DFT results

MnFePtAl [F-43m, #216] / r2SCAN / computed electronic band gap: 0.00 eV
Mn3O2F4 [C2, #5] / HSE06 / computed electronic band gap: 0.00 eV